First-principles data

crystal; symmetry; case; theory; remark; result
monoclinic Ag₂Ga₂Te₃Se; C2, #5; (201̄) surface plane; r2SCAN+rVV10; -; surface energy 0.45 J/m²
tetragonal Pd₂₉Se₄; P4mm, #99; -; r2SCAN+rVV10; -; "density 10.54 g/cm³; energy above competing phases 37 meV/atom; cohesive energy 4.31 eV/atom; states at Fermi level 1.02 per eV per atom"
tetragonal RaMo₆O₁₂; I4/m, #87; -; HSE; -; computed band gap 1.47 eV
rhombohedral Rb₃YIrO₆; R3̄c, #167; -; r²SCAN; -; formation energy -1.89 eV per atom
orthorhombic HfTi₂O₆; Pbcn, #60; -; HSE; -; "computed least direct gap 4.92 eV; density 6.56 g/cm³; energy above competing phases 21 meV/atom"
orthorhombic NiIr₂; Immm, #71; -; r²SCAN; -; "shear modulus 170 GPa; Young's modulus 435 GPa"
LaDyGe; I4/mmm; -; r²SCAN; 4f levels left out; computed band gap 0.00 eV
orthorhombic Ti₃Mo₂Tc₂; Cmcm, #63; -; r²SCAN; -; net magnetic moment 0.00 μB per atom
tetragonal SnSiO₄; I4₁md, #109; (211) surface plane; r²SCAN; -; surface energy 1.03 J/m²
tetragonal ScHf₂TaCo₄Sb₄; P4̄2m, #111; -; HSE; -; computed band gap 1.47 eV
Y7AlW8O32; P1; -; r2SCAN+U; -; density 7.23 g/cm³
monoclinic CsNaLiAlO₃; C2/m, #12; -; PBE0; -; volume 15.6 Å³ per atom
BaLuCuSe3; Pnma; -; r²SCAN; -; volume 26.1 Å³ per atom
trigonal GeNF; P3̄m1, #164; (0001) surface plane; r2SCAN+rVV10; -; "semilocal ionisation energy 10.80 eV; semilocal electron affinity 10.08 eV"
rhombohedral GeSbI; R3̄m, #166; (0001) surface plane; r2SCAN+D4; -; ionization potential 5.41 eV
tetragonal Ni₂Ir₃Ga₃; P4/mmm, #123; -; r²SCAN; -; "shear modulus 93 GPa; Young's modulus 246 GPa"